DFT results

Compound	System	Functional	Remark	Δ(ΔE_vac) on doping (higher minus lower vacuum-level face of the undoped film) [eV]
a free-standing (010) film of 6 cation layers cut from polar orthorhombic (Pca21) HfO2	polar axis c, 2×1 cell, bare, doped with 2 Gd for Hf and 1 O vacancy per 53 Å² cell, dopants in the middle layers	r2SCAN on r2SCAN+rVV10 geometries	not checked against measurements; includes the doped film's leaving its phase; its sign can depend on which middle layer the dopants took	-0.36